We ran PBEsol+DMFT on the (100) surface of Ni$_3$Fe [P4/nmm] (slab thickness = 3.7 Å) and found that its largest long-lived d-shell local moment in the paramagnetic state is 2.597 μ_B and its maximum instantaneous local moment of a d shell is 2.809 μ_B.
When a neutral Te interstitial in Hf3Sn2Se5Te5 [P1] (30-atom cell) is calculated with HSEsol, the electronic DOS in a window of about ±0.4 eV centered on the Fermi energy is 0.213 states/eV per atom.
When Zr$_2$MoGe$_2$ [P4/mbm] is calculated with LDA, the V/N is 17 Å³ per atom.
When Y$_3$Pt$_2$Cd$_4$ [C2/m] is calculated with r2SCAN, the avg. distance from Pt to its 9 NNs is 2.940 Å.
When the (100) surface of β′-TiCu$_4$ (slab thickness = 8.7 Å) is calculated with r2SCAN, the work function is 4.6 eV.
When Ca$_3$MgF$_8$ [Immm] is calculated with PBEsol, the Voigt–Reuss–Hill shear modulus is 24.83 GPa, the Young's modulus (Voigt–Reuss–Hill average) is 67.03 GPa, the MgF$_2$–CaF$_2$ mixing energy (P42/mnm endmembers as reference) is 20.85 meV per atom, the Poisson's ratio ν$_H$ in the Hill approximation is 0.349, the speed of sound (longitudinal, polycrystalline) is 6.145 km/s and the transverse sound velocity v$_t$ of the polycrystalline aggregate is 2.956 km/s.
When a substitutional vanadium atom in aluminium [I4/mmm] (1 out of 36) is calculated with LDA, the electronic DOS in a window of about ±0.4 eV centered on the Fermi energy is 0.427 states/eV per atom.
We ran PBEsol on a nickel substitutional on cobalt (Ni$_{Co}$) (11-fold site) in MnCo$_6$P$_4$ [P-6m2] (doped with 16.7% nickel) and found that its electronic DOS in a window of about ±0.4 eV centered on the Fermi energy is 0.570 states/eV per atom, its spin polarisation of the electronic states near the Fermi level is -28.73 %, its cell spin magnetic moment is 3.694 μ_B and its largest atomic spin magnetic moment is 3.459 μ_B.
When Mg$_2$Pt$_3$Al [Cmmm] is calculated with SevenNet-0 (machine-learned potential) (remark: without LO-TO splitting), the ω$_{max}$(Γ) is 355 cm^-1.
When the (110) surface of Si$_2$CGe [Fmm2] (slab thickness = 9.7 Å) is calculated with TASK, the EA is 4.3 eV.
We ran LDA on spinel LiCo$_2$O$_4$ and found that its electronic DOS in a window of about ±0.4 eV centered on the Fermi energy is 0.808 states/eV per atom, its spin polarisation of the electronic states near the Fermi level is -48.09 % and its largest atomic spin magnetic moment is 0.416 μ_B.
When Se substituting for Cl (site 2 of 3) in YBiCl6 [C2] (1 in 24) is calculated with HLE17, the computed max. energy gap near E$_F$ is 2.321 eV and the computed HOMO-LUMO energy gap ΔE$_{HL}$ is 1.632 eV.
When TlHgInBr$_3$Cl$_3$ [P1] is calculated with PBEsol, the bulk modulus B$_0$ is 15 GPa.
We ran LAK on a neutral arsenic vacancy (V$_{As}$) (8-fold site) in CsMg$_4$As$_3$ [P4/mmm] (calculated in a cell of 32 atoms) and found that its largest atomic spin magnetic moment is 0.017 μ_B.
We ran PET-OMat-S+D3(BJ) (machine-learned potential) on HoNa3Cl6(010) surface [P2_1/c, monoclinic] (7.2 Å film) and found that its surface energy is 0.4 J m⁻².
When a neutral Ta-on-Co antisite (site 1 of 2) in TaCo6Al [P-6m2] (24-atom cell) is calculated with r2SCAN, the electronic DOS in a window of about ±0.4 eV centered on the Fermi energy is 0.905 states/eV per atom, the spin polarisation of the electronic states near the Fermi level is -48.85 %, the cell spin magnetic moment is 16.86 μ_B and the largest atomic spin magnetic moment is 1.395 μ_B.